When the reaction Ru(tmm)(CO)3 → C7H5O3Ru* + H* (by C-H scission, with the H going to the surface's N; Ru(tmm)(CO)3 = tricarbonyl(trimethylenemethane)ruthenium) on bare TiN(100) surface (1.16 nm² of surface per supercell) is calculated with rev-vdW-DF2//r2SCAN+rVV10 (remark: r2SCAN+rVV10 missed its lab check on barriers), the activation barrier relative to the adsorbed state is 1.64 eV and the ETS − E(separated reactants) is 0.60 eV.
When Sr_Hf in monoclinic hafnium dioxide (#14) (net spin moment: 2 μB for charge +2, 1 μB for charge +1, metastable defect configuration for charge +2) is calculated with HSE06 + one-dimensional multiphonon theory (remark: the host also self-traps holes; from an extrapolated curve; such values missed their lab check badly, and real capture can be far faster), the σp(T = 300 K) for direct multiphonon capture of a hole at a defect of charge +1 is 1.4e-19 cm², the σp(T = 150 K) for direct multiphonon capture of a hole at a defect of charge +1 is 3.2e-22 cm², the σp(T = 450 K) for direct multiphonon capture of a hole at a defect of charge +1 is 2.1e-18 cm², the hole capture coefficient Cp at 300 K by direct multiphonon capture, initial charge state +1 is 9.3e-13 cm³/s and the local Arrhenius activation energy of the cross-section for capturing a hole at charge +1, near 300 K is 0.20 eV.
We ran HSE06 (relaxed in HSE06) on a peroxo species hosting self-trapped holes (charge state +2) in reduced-density a-InGaZnO4 (5.24 g/cm³) (localized within a few Å of an O site at the valence band maximum, originally coordinated by two Zn (1.83, 1.90 Å) and one In (2.11 Å), Fermi level at the CBM, referenced to the pristine film) (remark: a learned potential made the glass; not checked against measurements, and a related check on crystals missed; one site in one model) and found that its formation energy in charge state +2 is 4.31 eV.
When the reaction AlH(N(CH3)3)* → Al(N(CH3)3)* + H* on Al-terminated Al3Ta(110) is calculated with rev-vdW-DF2 (remark: this method missed its lab check; the saddle has no imaginary mode on a rigid slab), the activation energy from the adsorbed reactant is 0.47 eV.
We ran PBEsol on HSE06 geometries on Sn_Si in disilicon dinitride oxide (#36) (charge -1, spin 1/2, about C1 symmetry, nucleus: O with 1 Si at 1.62 Å and 1 Sn at 2.02 Å, 2.02 Å from the atom with the most spin) (remark: this charge is never the stable one) and found that its isotropic ¹⁷O HFCC is -126 MHz, its anisotropic part b of the ¹⁷O hyperfine interaction (A∥ = a_iso + 2b) is -28.7 MHz, its oxygen-17 quadrupole coupling constant (QCC) is 3.57 MHz and its local spin population from Voronoi analysis is 0.191 electrons.
When the reaction MoOCl4 → MoOCl3* + Cl* at a full inhibitor layer of trimethoxy(propyl)silane (bound by Si(nPr)(OMe)3 → SiC5H13O2* + CH2O* + ½ H2; 2.0 per nm²), less one molecule per cell, on W (110), bare (1.48 nm² of surface per supercell) is calculated with rev-vdW-DF2//r2SCAN+rVV10 (remark: not checked against measurements; an unconfirmed saddle; other bonds change too; the reference layer relaxed to a lower form), the ETS − E(separated reactants) is -5.74 eV and the activation barrier relative to the adsorbed state is 0.11 eV.
We ran r2SCAN+rVV10//rev-vdW-DF2 on the loss of one F atom from adsorbed SiF2CH3 to the Ru(0001) surface, leaving SiFCH3* and F* (remark: not checked against measurements) and found that its reaction energy for separately adsorbed reactants and products is 0.71 eV.
When the reaction O-Si(nPr)Cl2* + H → O-Si(nPr)Cl* + HCl (ligand's removal by a hydrogen atom; following O-H* + Si(nPr)Cl3 → O-Si(nPr)Cl2* + HCl; the grafted Si is bonded to one O of the surface) on α-cristobalite SiO2(101) with 4.9 single Si-OH groups per nm² (slab model with a 1.63 nm² lateral cell) is calculated with transition-state theory on HSE06-D3(BJ)//r2SCAN+rVV10 (remark: not checked against measurements), the base-10 logarithm of the per-site rate (s⁻¹, per free site) of barrier crossing from the gas at 1 Torr and 100 °C is -5.1, the base-10 logarithm of the per-site rate (s⁻¹, per free site) of barrier crossing from the gas at 1 Torr and 200 °C is -2.9, the base-10 logarithm of the per-site rate (s⁻¹, per free site) of barrier crossing from the gas at 1 Torr and 300 °C is -1.5 and the base-10 logarithm of the per-site rate (s⁻¹, per free site) of barrier crossing from the gas at 1 Torr and 400 °C is -0.4.
When the reaction NH2(surface) + 1/2 F2(g) → F(surface) + 1/2 N2(g) + H2(g) on slab of GaN(0001) passivated with NH2 on ¾ of its uppermost Ga atoms and NH3 on the remaining ¼, after one-for-one replacement of NH2 by F to a coverage of 8.6 F/nm² (periodic surface cell, 1.05 nm² in area) is calculated with RPBE//r2SCAN+rVV10 (remark: not checked against measurements; the polar slab has an unscreened field), the ΔEr averaged over coverage from 0 to this value is -2.95 eV.
We ran PBEsol on rescaled r2SCAN geometries on H trapped at a vacancy of C in Ti2CN (I41/amd) (H next to 6 Ti, one N atom moved from its own site to a site of C, including the vacancy's formation, H taken from H2 gas, removed C referred to the pure element) (remark: not checked against measurements) and found that its solution energy E_sol excluding zero-point energy is 0.19 eV and its solution energy including r2SCAN zero-point energy is 0.21 eV.
We ran transition-state theory on r2SCAN+rVV10 on the reaction C6H5FN* + H* → FC6H4NH2 at a full inhibitor layer of FC6H4NH2 (bound by FC6H4NH2 + OH* → C6H5NF* + H2O; 3.6 per nm²) on a-Al2O3 with an OH site density of 7.2 sites/nm² (1.11 nm² of surface per supercell) (remark: this method missed its lab check on layers' densities and losses; one patch of a glass that a learned potential made; the slab has a lower form) and found that its decadic logarithm of the rate constant for release of the gaseous product from the surface in s⁻¹ at 250 °C is 8.5.
We ran RPBE//rev-vdW-DF2 on the loss of one Br atom from adsorbed SiH2Br to the Mo(321) surface, leaving SiH2* and Br* (remark: not checked against measurements) and found that its reaction energy for separately adsorbed reactants and products is -1.51 eV.
When the O_i–Te_Si center in elemental silicon (charge 0, Cs symmetry, local vibrational mode: the 2nd highest of 2, mostly of atoms other than the defect's O) is calculated with RPBE at r2SCAN's lattice, the ω_harm (64-site cell, 1 k-point) is 621 cm^-1.
When the gas-phase dissociative ionization e⁻ + C6F12O → i-C3F7⁺ + CF3CF2CO + 2 e⁻ (parent molecule: perfluoro(2-methyl-3-pentanone)) is calculated with r2SCAN-D4//ωB97X-D3(BJ), the thermochemical threshold Eth(0 K) is 12.99 eV.
When a C atom (in CH3; bonded to 3 H, and to 3 Rh of the surface) of reacted GaMe3 (split into CH3Ga (on Rh) and 2 × CH3 (on Rh)) on bare (111)-oriented rhodium surface (θ = 1.01 nm⁻²) is calculated with r2SCAN on r2SCAN+rVV10 geometries (remark: other products may be lower), the net Bader charge of the carbon atom in the ground state is -0.38 e, the final-state partial charge on C from Bader analysis, including the charge of the core hole is -1.16 e and the Bader electrons gained by the adsorbate upon core-hole creation (overestimates the charge transfer) is 0.75.
We ran transition-state theory with Eckart tunneling on PBE0-D3(BJ)//ωB97X-D3(BJ) on the gas-phase silylation TiBr4 + SiH4 → Ti(SiH3)Br3 + HBr (remark: not checked against measurements) and found that its log₁₀ of the rate coefficient in cm³ molecule⁻¹ s⁻¹ at 100 °C in the high-pressure limit is -36.6, its log₁₀ of the rate coefficient in cm³ molecule⁻¹ s⁻¹ at 200 °C in the high-pressure limit is -31.4, its log₁₀ of the rate coefficient in cm³ molecule⁻¹ s⁻¹ at 300 °C in the high-pressure limit is -27.9 and its log₁₀ of the rate coefficient in cm³ molecule⁻¹ s⁻¹ at 400 °C in the high-pressure limit is -25.5.
We ran r2SCAN+rVV10 on single-layer MoS2 with 8.6 adsorbed Cl atoms per nm² (periodic surface cell, 1.40 nm² in area) (remark: a rebuilt layer, which a real surface needn't reach; from a provisional projection) and found that its Cl-Mo ICOHP (avg.), added Cl attached to 1 Mo is -4.47 eV and its mean ICOBI per Cl–Mo bond, added Cl with 1 Mo neighbors is 0.92.
When polar orthorhombic (Pca21) ZrO2 with Y on 6.25% of the cation sites and compensating vacancies on 1.56% of the O sites, with the dopants filling adjacent cation planes in turn, normal to the polar phase's c axis (stress-free, Zr30Y2O63 cell, uniform polarization reversal with oxygen crossing the cation planes, through Pbcm) is calculated with PBEsol (remark: the same calculation in r2SCAN+rVV10 missed its lab check; real films switch at far lower fields), the intrinsic switching field from the maximum slope of the energy path, forward is 15.1 MV/cm and the intrinsic coercive field for backward switching, from the steepest slope of the energy path is 15.2 MV/cm.
We ran LDA on PBEsol geometries on Os2Al3 with an amorphous structure (liquid-quenched) (remark: a learned potential made the glass) and found that its DOS at the Fermi level is 0.45 states/(eV atom) and its energy above the I4/mmm crystal is 0.316 eV/atom.
When Cp adsorbed on Al/Co-terminated CoAl(110) is calculated with rev-vdW-DF2, the net QTAIM charge on the adsorbate is -1.02 e, the Δφ on adsorption at 0.91 nm² per adsorbate is -0.74 eV and the highest adsorbate normal-mode frequency (harmonic approximation) is 3079 cm^-1.
We ran ωB97M-V//r2SCAN+rVV10 on the reaction O-[C4H12NSi]* + Hf(NMe2)4 → O-Hf(NMe2)3* + [C4H12NSi]NMe2 (Hf(NMe2)4 = tetrakis(dimethylamido)hafnium) at a full inhibitor layer of bis(dimethylamino)dimethylsilane (bound by SiMe2(NMe2)2 + H* → SiC4H12N* + C2H7N; 2.0 per nm²) on β-Si3N4(0001) with mixed OH/NH termination (6.0 and 6.0 groups per nm², respectively) (1.50 nm² of surface per supercell) (remark: not checked against measurements; from a constrained structure, not a true saddle; the slab has a lower form) and found that its ETS − E(separated reactants) is 2.46 eV and its activation barrier relative to the adsorbed state is 3.10 eV.
When an O atom (bonded to 1 In, 1 Ga and 2 Zn at 1.93 to 2.15 Å) in amorphous indium gallium zinc oxide with an atomic ratio of In:Ga:Zn = 2:2:1 (sample 5, generated by quenching, no defect introduced) is calculated with r2SCAN (remark: such values missed their lab check; a learned potential made the glass), the electric quadrupole coupling constant C_Q of the O-17 nucleus is -1.62 MHz and the electric field gradient asymmetry parameter is 0.64.
We ran r2SCAN+rVV10 on HfO2:(Y,Nb) in the polar Pca2₁ phase, on 3.12% and 3.12% of cation sites respectively (stress-free, Hf30YNbO64 SQS supercell, one configuration) and found that its mean Z* of Y is 4.02 e, its mean Z* of Hf is 5.21 e, its mean Z* of Nb is 6.15 e and its mean Z* of O is -2.60 e.
When amorphous indium zinc oxide (1:3 In:Zn) with one O replaced by F (O site, host d(O–Zn) = 1.96, 1.96, 1.99 Å and d(O–In) = 2.18 Å, EF = E_CBM, μ = ½E(F2) and ½E(O2)) is calculated with HSE06 (remark: a learned potential made the glass; not checked against measurements; one site in one model; may include the glass's own relaxation), the formation energy in charge state +1 is -1.22 eV and the formation energy in charge state -1 is 1.91 eV.
We ran r2SCAN-D4//ωB97X-D3(BJ) on the oxidative addition reaction Ir(CH2CHCH2)(CO)3 + H2O → IrH(CH2CHCH2)(OH)(CO)3 in the gas phase (remark: the same calculation in ωB97M-V missed its lab check on transition metals' reaction enthalpies) and found that its ΔH of reaction at 298 K is 83.1 kJ/mol.
We ran rev-vdW-DF2 on Sc in place of one Al atom in the top plane of the Al/Sc-terminated Al3Sc(111) surface and found that its h_Sc above the clean-surface top atomic plane is 0.24 Å, its off-site relaxation distance of scandium is 0.24 Å, its Sc–Al NN distance is 2.95 Å, its interatomic distance between Sc and the closest other Sc is 2.97 Å, its Bader charge on Sc is 0.99 e and its maximum relaxation distance of any host atom is 0.08 Å.
We ran r2SCAN+rVV10 on GaN (wurtzite), B content 12.5% of cation sites (no applied stress, one SQS realization with cell contents Ga42B6N48, uniformly poled (one domain)) (remark: not checked against measurements) and found that its piezoelectric tensor component e31 is -0.30 C/m², its piezoelectric tensor component e15 is -0.20 C/m² and its effective thin-film piezoelectric coefficient e31,f is -0.38 C/m².
We ran binary-encounter-Bethe (BEB) theory on Hartree-Fock orbitals with an ωB97M-V threshold on gaseous YCl3(PH3) (name: trichloro(phosphine)yttrium) (remark: not checked against measurements; Hartree-Fock's electronic state may differ from DFT's) and found that its total electron-impact ionization cross section at the peak is 17.8 Å² and its electron energy at the ionization cross section maximum is 68 eV.
When the reaction La* + 3 CH3OH(g) → La vacancy holding 3 H + La(OCH3)3(g) at a top La atom (originally bonded to 6 O) on bare h-La2O3(0001) slab (periodic surface cell, 1.20 nm² in area) is calculated with rev-vdW-DF2//r2SCAN+rVV10 (remark: r2SCAN+rVV10 missed its lab check on which materials etch), the ΔE_overall per atom removed is 0.68 eV.
We ran HSE06 ΔSCF on r2SCAN+rVV10 geometries on a surface S atom (bonded to H and Ge; 0.1 Å below the surface's top heavy atom; one of 4 alike) of Ge(100)-2×1 surface saturated with H–Ge–Ge–SH dimers, all oriented the same way within a row (remark: its lab check passed, but had no case like this) and found that its S 2p3/2 XPS binding energy on the vacuum scale with single-line experimental calibration is 167.14 eV.
When gaseous LaCl (name: lanthanum monochloride) is calculated with ωB97X-D3(BJ) (remark: a ground state's spin is unsure), the zero point energy (ZPE) is 0.022 eV and the harmonic frequency is 351 cm^-1.
We ran harmonic transition-state theory on r2SCAN+rVV10//rev-vdW-DF2 on the reaction SiCl* → Cl* + Si* on Si-terminated HfSi(210) (axes b < c < a) (remark: the same calculation in rev-vdW-DF2 missed its lab check on barriers) and found that its log10 of the rate constant of the forward reaction in s⁻¹ at 200 °C is 11.1, its log10 of the rate constant of the forward reaction in s⁻¹ at 300 °C is 11.4, its log10 of the rate constant of the forward reaction in s⁻¹ at 400 °C is 11.6 and its log10 of the reverse rate constant in s⁻¹ at 300 °C, per site at unit coverages is 5.8.